DFT results

* PbSnSTe (R3m, #160), (11-20) surface, 8.6 Å slab: HSE06 hybrid DFT valence band maximum below the vacuum level 4.7 eV
* Ge3Si2C (Imm2): PBE+D3 lowest q = 0 optical phonon frequency ν_opt (minus sign if imaginary) 79.67 cm^-1
* CoPtNi (P2/m, #10): PET-OMat-S (machine-learned potential) VRH shear modulus G 90.41 GPa, Young's modulus (Voigt–Reuss–Hill average) 235.2 GPa, Poisson's ratio (Hill) 0.301, longitudinal sound velocity vl (polycrystalline) 4.811 km s⁻¹, aggregate shear-wave velocity VS 2.567 km s⁻¹, Debye temperature derived from elastic moduli 366.8 K
* ZrPt2Se3Te3, 2D sheet: r2SCAN meta-GGA (remark: doubtful: the average over energy may be far from the value at the Fermi level itself, and can even change the other way) electronic DOS in a window of about ±0.4 eV centered on the Fermi energy 0.169 states/eV per atom
* Ge15Si (P3m1, #156), neutral vacant Ge site (site 2 of 15), 48-atom simulation cell: DFT (PBE) calculated ε(lowest unoccupied) − ε(highest occupied) 0.000 eV
* anti-K2NiF4-type Ca4P2O, (100) surface, 6.7 Å slab: DFT (PBEsol) specific surface energy 1.1 J/m²
* Si2CGe (R3m, #160), (11-20) surface, 5.1 Å slab: PBE+D3(BJ) electronic DOS in a window of about ±0.2 eV centered on the Fermi energy 0.299 states/eV per atom
* 1T-SnSe2 (P-3m1), sheet, 4 layers: PBE+D3(BJ) energy of cleavage 0.4 J/m²
* ZrTiSeS5 (Pm, #6), 2D sheet, number of layers: 1: vdW-DF-cx (remark: doubtful: it includes the strain energy of another functional's geometry) E_f -1.2 eV per atom
* titanium monosilicide (Cmmm, #65), (010) surface, 6.2 Å slab: DFT (PBEsol) specific surface energy 1.3 J/m²
* In2GaP2As (P3m1, #156): DFT (PBE) lattice constant a 4.167 angstrom, unit-cell edge length c 10.19 angstrom
* TaNbVN3 (P3m1): PET-OMAD-S (machine-learned potential) incompressibility 309 GPa
* TiTaSi2 (P-6m2, #187): DFT (PBEsol) lattice constant a 2.910 angstrom, unit-cell edge length c 8.272 angstrom, mass density 7.802 g/cm^3, average nearest-neighbour interatomic distance 2.651 angstrom, minimum distance between any two atoms 2.637 angstrom
* vanadium oxymonochloride (Pmmn, #59): PBE+D3(BJ) net spin moment 0.7 μB/atom
* Ge3Si3P4As2, sheet: DFT (PBEsol) (remark: doubtful) EA 4.0 eV
* WAl5 (P6322, #182): EAM (force field) volume 17 Å³ per atom
* NiAs-type nickel sulphide, Cu substitutional on Ni, doped with 16.7% copper: DFT (PBEsol) electronic DOS in a window of about ±0.4 eV centered on the Fermi energy 0.676 states/eV per atom
* GaAlN2 (P3m1, #156): DFT (PBE) lattice constant a 3.172 angstrom, unit-cell edge length c 5.143 angstrom
* B20 cobalt monosilicide, (001) surface, 8.8 Å slab: DFT (PBEsol) average nearest-neighbour interatomic distance 2.288 angstrom, film thickness measured between the outermost atomic centers 7.276 angstrom, minimum distance between any two atoms 2.266 angstrom
* diindium pentatelluride (I4/m, #87): DFT (PBEsol) (remark: doubtful) mean clamped-ion dielectric constant 16.25, long-wavelength index of refraction (isotropic average) 4.031
* Li6GeMoO8 (P2, #3), F substitutional on O (next to 5 Li and 1 Mo), doped with 6.25% fluorine: DFT (PBE) lattice constant a 5.072 angstrom, b 6.003 angstrom, unit-cell edge length c 5.111 angstrom, average distance from the dopant site to its 6 nearest neighbors 2.144 angstrom, relative change in mean atomic volume 0.532 %
* SiSn (P63mc, #186), (11-20) surface, 8.5 Å film with H-terminated surfaces: HSE06@PBE calculated Eg (direct) 2.345 eV
* titanium orthosilicate (Cmmm, #65), (100) surface, 12.5 Å slab: DFT (PBE) EA 6.3 eV
* titanium disulphide (I-42d, #122), (110) surface, 9.6 Å slab: r2SCAN meta-GGA (remark: doubtful: the cells may differ in a second way, such as a distortion that only some of them made, so their differences needn't come from the stated change) valence band maximum below the vacuum level 6.7 eV